Calculated properties

crystal & system & method & remark & mean tilt of the tails from the surface normal [degrees] \\
\hline
bare CoSi2(111), ending in a Si-Co-Si trilayer & ordered monolayer of the carboxylic acid C19H38O2 (R-COOH → RCOO* + ½ H2, R = octadecyl), areal density 5.47 nm⁻², 2-molecule supercell & rev-vdW-DF2 & this kind of calculation missed its lab check; such tilts were far too large & 38 \\
bare Al(111) & ordered monolayer of the carboxylic acid C13H10O2 (R-COOH → RCOO* + ½ H2, R = biphenyl-4-yl), 4.15 molecules per nm², 2 per cell & rev-vdW-DF2 & this kind of calculation missed its lab check; such tilts were far too large & 8.5 \\
bare WC(0001), ending in W & ordered monolayer of the thiol C12H26S (R-SH → RS* + ½ H2, R = dodecyl), areal density 3.9 nm⁻², 2-molecule supercell & rev-vdW-DF2 & this kind of calculation missed its lab check; such tilts were far too large & 44 \\
uncoated NiAl(110) substrate & ordered monolayer of the thiol C7H8S (R-SH → RS* + ½ H2, R = benzyl), areal density 3.46 nm⁻², 2-molecule supercell & rev-vdW-DF2 & this kind of calculation missed its lab check; such tilts were far too large & 48 \\
uncoated RuAl(110) substrate & ordered monolayer of the amine C8H19N (R-NH2 → RNH2*, R = octyl), areal density 3.19 nm⁻², 2-molecule supercell & rev-vdW-DF2 & this kind of calculation missed its lab check; r2SCAN+rVV10's magnetism here may be an artefact; such tilts were far too large & 57.5 \\
(111) face of bare rhodium & ordered monolayer of the carboxylic acid C7H6O2 (R-COOH → RCOO* + ½ H2, R = phenyl), areal density 4.02 nm⁻², 2-molecule supercell & rev-vdW-DF2 & this kind of calculation missed its lab check; such tilts were far too large & 11 \\
hydroxylated monoclinic HfO2(001), with 7.6 bridging OH per nm² & ordered monolayer of the aminosilane C10H17NSi (O-H* + R-SiMe2(NMe2) → O-SiMe2R* + HNMe2, R = phenyl), 2.53 molecules per nm², 2 per cell & rev-vdW-DF2 & this kind of calculation missed its lab check; such tilts were far too large & 43 \\
(110) face of bare niobium & ordered monolayer of the carboxylic acid C9H18O2 (R-COOH → RCOO* + ½ H2, R = octyl), areal density 3.72 nm⁻², 2-molecule supercell & rev-vdW-DF2 & this kind of calculation missed its lab check; such tilts were far too large; a carboxylate has bent over, and binds through its carbon too & 49.5 \\
bare rutile SnO2(110) & ordered monolayer of the carboxylic acid C5H10O2 (R-COOH → RCOO* + H*, R = butyl, H* on a surface anion), 3.11 molecules per nm², 2 per cell & rev-vdW-DF2 & this kind of calculation missed its lab check; sensitive to the slab's thickness; such tilts were far too large & 75 \\
(111) face of bare iridium & ordered monolayer of the thiol C6H6S (R-SH → RS* + ½ H2, R = phenyl), areal density 5.24 nm⁻², 2-molecule supercell & rev-vdW-DF2 & this kind of calculation missed its lab check; such tilts were far too large & 19 \\
bare β-Ga2O3(010) & ordered monolayer of the thiol C18H38S (R-SH → RS* + H*, R = octadecyl, H* on a surface anion), 4.37 molecules per nm², 3 per cell & rev-vdW-DF2 & this kind of calculation missed its lab check; such tilts were far too large & 38.3 \\
(111) face of bare silver & ordered monolayer of the alcohol C8H18O (R-OH → RO* + ½ H2, R = octyl), areal density 5.56 nm⁻², 2-molecule supercell & rev-vdW-DF2 & this kind of calculation missed its lab check; such tilts were far too large & 29.5 \\